Calculated properties

When a near-interface Ga dangling bond (three N neighbours) with an extra S, SiO2 on polar-face GaN (distance from interface 1 0.7 Å, within GaN, (0001) Ga-face in contact with SiO2) is calculated with r²SCAN (remark: one site in one model; shallow levels aren't counted; a lower structure may be missing; the passivant also bonds to other atoms), the stable charge with the Fermi level at the VBM of GaN is 1 e and the stable charge with the Fermi level at the CBM of GaN is -1 e.

We ran TASK on a near-interface interstitial H atom in the Si3N4-on-GaN(1-100) stack (2.2 Å into GaN off interface 2, relaxed to 1 N bond(s) at charge +1 and to 3 Ga bond(s) at charge -1) (remark: one site in one model; shallow levels aren't counted; its rebonding leaves an atom further out short of a bond) and found that its stable charge with the Fermi level at the VBM of GaN is 1 e and its stable charge with the Fermi level at the CBM of GaN is -1 e.

When O on N's site with added H near the interface of Al2O3 on GaN(0001) (distance from interface 1 4.1 Å, within GaN, (0001) Ga-face in contact with Al2O3) is calculated with TASK (remark: one site in one model; shallow levels aren't counted; the passivant doesn't stay bonded at the defect; its depth differs with its charge), the stable charge with the Fermi level at the VBM of GaN is 2 e and the stable charge with the Fermi level at the CBM of GaN is 0.00 e.

We ran HISS on Si on Ga's site with added H near the interface of Al2SiO5 on GaN(0001) (distance from interface 1 3.5 Å, within GaN, (0001) Ga-face in contact with Al2SiO5) (remark: one site in one model; shallow levels aren't counted; the passivant doesn't stay bonded at the defect) and found that its stable charge with the Fermi level at the VBM of GaN is 2 e and its stable charge with the Fermi level at the CBM of GaN is 0.00 e.

We ran r²SCAN on an Al vacancy near the heterointerface of Al0.25Ga0.75N grown pseudomorphically on GaN(0001) (1.0 Å into Al0.25Ga0.75N from interface 2, N-face GaN (000-1) / Al0.25Ga0.75N, 4-fold N coordination) (remark: one site in one model; shallow levels aren't counted; the defect moves or rebonds away from this site) and found that its stable charge with the Fermi level at the VBM of GaN is 3 e and its stable charge with the Fermi level at the CBM of GaN is -3 e.

When an Al vacancy near the heterointerface of Al0.5Ga0.5N grown pseudomorphically on GaN(0001) (3.5 Å into Al0.5Ga0.5N from interface 2, N-face GaN (000-1) / Al0.5Ga0.5N, 4-fold N coordination) is calculated with HSE06 (remark: one site in one model; shallow levels aren't counted; the defect moves or rebonds away from this site), the stable charge with the Fermi level at the VBM of GaN is 3 e and the stable charge with the Fermi level at the CBM of GaN is -3 e.